Simulation summary

crystal	space group	case	functional	result
wolframite-type ScTaO4	-	-	MACE-MPA-0+D3(BJ) (machine-learned potential)	formation enthalpy -3.41 eV atom⁻¹
Hg4Zn3Cd3S6Te4	Cm	-	Stillinger-Weber (force field)	shear sound speed (polycrystalline) 1.947 km/s; ΘD (elastic) 218.0 K
ZnIn6SiN8	P-42m, tetragonal	-	hybrid DFT (HSE06)	theoretical maximum bandgap in the neighbourhood of the Fermi energy 0.938 eV; theoretical E_LUMO − E_HOMO 0.938 eV
Sr2RhPt3Si4	P-4m2	Eu substituting for Sr, 1 in 8	MACE-MPA-0 (machine-learned potential)	energy of substitution -0.38 eV